First-principles data

hydroxylated α-cristobalite SiO<sub>2</sub>(101) (single silanols, 4.9 OH/nm²), reaction O-SiHCl2* + OH → O-SiCl2(OH)* + H (ligand's substitution by a radical; following O-H* + SiHCl3 → O-SiHCl2* + HCl; the grafted Si is bonded to one O of the surface), 1.63 nm² cell
functional: r²SCAN+rVV10
difference in surface-normal dipole per cell, reacted surface without any gaseous product minus the step's starting surface (positive towards the vacuum): -0.27 e Å

(2×1) dimer reconstruction of silicon (100) bearing one chemisorbed hydrogen atom on each dimer atom, reaction Si-H* + Mg(EtCp)2 → Si-Mg(EtCp)* + EtCpH (ligand exchange on a hydrogen-ended surface), 1.18 nm² cell
functional: r²SCAN+rVV10
μ<sub>z</sub>(TS) − μ<sub>z</sub>(initial surface) per cell with z pointing out of the surface: 0.24 e Å
net charge on the reacting Si atom from Hirshfeld population analysis of the transition state: -0.01 e
net charge on the reacting H atom from Hirshfeld population analysis of the transition state: -0.01 e
net charge on the reacting Mg atom from Hirshfeld population analysis of the transition state: 0.45 e
difference in surface-normal dipole per cell, reacted surface without any gaseous product minus the step's starting surface (positive towards the vacuum): 0.24 e Å

otherwise adsorbate-free AlAs(110), reaction CH3* → CH2* + H* (decomposition of an adsorbed fragment; the group's H moves to a surface Al atom that is two bonds from its site, and its C atom bonds to a surface As atom that is bonded to its site) at two bonded surface atoms (Al-CH3 and As-H), 1.36 nm² cell
functional: r²SCAN+rVV10
μ<sub>z</sub>(TS) − μ<sub>z</sub>(initial surface) per cell with z pointing out of the surface: 0.19 e Å
Δμ⊥ of the cell (outward), products adsorbed relative to the surface before the step: 0.02 e Å

AlN(10-10) facet whose top Al atoms each carry one OH and whose top N atoms each carry one H, etch step *Al + *NH2 + HCl(g) → *Al-Cl + NH3(g) (HCl turning NH2 into NH3; once the site has reacted with 1 HCl), 0.93 nm² cell
functional: r²SCAN+rVV10
remark: the path doesn't form the gaseous product; the surface is metastable, as it has a lower form
change in the slab's outward dipole per simulation cell on going from the unreacted surface to the saddle point: -0.02 e Å

β-Si<sub>3</sub>N<sub>4</sub>(0001) with NH<sub>2</sub> at 6.0 × 10¹⁴ cm⁻² and NH at 6.0 × 10¹⁴ cm⁻², reaction N-SiI3* + NH3 → N-SiI2(NH2)* + HI (co-reactant's ligand exchange; following N-H* + SiI4 → N-SiI3* + HI; the grafted Si is bonded to one NH of the surface), 1.50 nm² cell
functional: r²SCAN+rVV10
difference in surface-normal dipole per cell, reacted surface without any gaseous product minus the step's starting surface (positive towards the vacuum): -0.02 e Å

H-Ge(111) surface with each top Ge atom singly terminated, etch step H(g) → H (on the site's own Ge), with the surface's Ge-Ge (the named bond) parted (the first reaction of H• near the Ge-Ge back bond of (*Ge)2GeH2; once the site has reacted with 1 H2), 1.25 nm² cell
functional: r²SCAN+rVV10
shift in the cell's outward dipole moment in the adsorbed-product state, referenced to the surface before the step: -0.01 e Å

H-covered Si<sub>0.5</sub>Ge<sub>0.5</sub>(100) surface (2×1, 1 H on each dimer atom), etch step (*Si)2(*SiH)Ge(OH) + H2O(g) + H2O(g) → (*Si)2Ge(OH)2 + *SiH2 + H2O(g) (H2O breaking the Ge-Si dimer bond, with a second H2O as the proton's relay), at the Ge that starts bonded to O at 1.81, Si at 2.40, Si at 2.41 and Si at 2.46 Å, whose 2.46 Å bond breaks, 1.22 nm² cell
functional: r²SCAN+rVV10
remark: one random arrangement of the alloy; the saddle may be that of another motion
change in the slab's outward dipole per simulation cell on going from the unreacted surface to the saddle point: 0.19 e Å
q<sub>Hirshfeld</sub>(reacting Ge, TS): 0.29 e
q<sub>Hirshfeld</sub>(reacting Si, TS): -0.07 e

hydroxylated α-Al<sub>2</sub>O<sub>3</sub>(0001), with 15.3 bridging OH per nm², reaction O-H* + Ge(NMe2)4 → O-Ge(NMe2)3* + HNMe2 (first ligand exchange), 1.37 nm² cell
functional: r²SCAN+rVV10
difference in surface-normal dipole per cell, reacted surface without any gaseous product minus the step's starting surface (positive towards the vacuum): 0.11 e Å

anatase TiO<sub>2</sub>(101), bare, reaction AlMe2(OiPr) → AlMe(OiPr)* + Me* (dissociative adsorption), 1.16 nm² cell
functional: r²SCAN+rVV10
Δμ⊥ of the cell (outward), products adsorbed relative to the surface before the step: 0.28 e Å

amorphous InGaZnO4 with 6.9 OH per nm², reaction O-SnCl3* + H2O → O-SnCl2(OH)* + HCl (co-reactant's ligand exchange; following O-H* + SnCl4 → O-SnCl3* + HCl; the grafted Sn is bonded to one O and one OH of the surface), 1.16 nm² cell
functional: r²SCAN+rVV10
remark: one patch of a glass that a learned potential made
difference in surface-normal dipole per cell, reacted surface without any gaseous product minus the step's starting surface (positive towards the vacuum): 0.33 e Å

clean In<sub>0.5</sub>Ga<sub>0.5</sub>As(110) surface, etch step *AsH2 + *AsH → *As + AsH3(g) (AsH3 forming from AsH2 and a neighbouring AsH; once the site has reacted with 3 HBr), 1.46 nm² cell
functional: r²SCAN+rVV10
remark: the alloy is an ordered stand-in
change in the slab's outward dipole per simulation cell on going from the unreacted surface to the saddle point: -0.04 e Å

4H-SiC(11-20) with hydrogen surface termination, reaction SiH4(g) + H* → SiH3* + H2(g) (exchange with a surface group; the molecule's Si atom gives one of its own H atoms to the leaving group, and takes the surface's) at a surface Si atom, 1.07 nm² cell
functional: r²SCAN+rVV10
difference in surface-normal dipole per cell, reacted surface without any gaseous product minus the step's starting surface (positive towards the vacuum): -0.08 e Å

monoclinic ZrO<sub>2</sub>(-111), hydroxylated, with 2.3 terminal and 2.3 μ-OH and 2.3 H<sub>2</sub>O per nm², etch step *Zr + *OH + HCl(g) + H2O(g) → *Zr-Cl + H2O(g) + H2O(g) (HCl turning OH into H2O, with H2O as the proton's relay), 1.33 nm² cell
functional: r²SCAN+rVV10
post-reaction outward dipole of the simulation cell minus that of the pre-reaction surface (any gas-phase product excluded): -0.17 e Å